DFT results

SevenNet-0 (machine-learned potential) run on La₂NiSiO₆ in P4/mmm, #123 finished: softest optical mode frequency at q = 0 (negative if unstable) = -195.4 cm⁻¹
PBEsol run on CSiO₄ in F4̄3m, #216 finished: bulk elastic modulus = 184 GPa
SevenNet-l3i5 (machine-learned potential) run on Pb4Sn2P2O13 in Imm2 finished: ΔEf = -1.45 eV per atom
r²SCAN+rVV10 run on ordered W₀.₅Mo₀.₅S₂ in Pmma, #51, at 3 GPa finished: orientationally averaged effective hole mass (harmonic average) = 0.620 m₀
PBE run on VHfCN in P4/mmm, #123, on the lattice of TiHfCN (remark: doubtful) finished: magnetization M = 0.09 μB/atom
LDA run on ordered ZrSe₀.₅Te₁.₅ in P3m1, #156 finished: calculated band gap = 0.00 eV
revPBE+D3(BJ) run on Au₄AlGa₃O₈ in P3̄m1, #164 (remark: doubtful) finished: near-Fermi-level density of states (DOS, window half-width ≈ 0.4 eV) = 0.049 states/eV per atom
WC run on AuBSe2 in P3m1, -4.5% biaxial strain in the (0001) plane (remark: doubtful) finished: ⟨vF⟩ = 10.63 10⁵ m/s